LAK gives Sn3S5Te (space group P31m) (remark: doubtful: it includes the strain energy of another functional's geometry) a formation energy per atom of -0.4 eV/atom.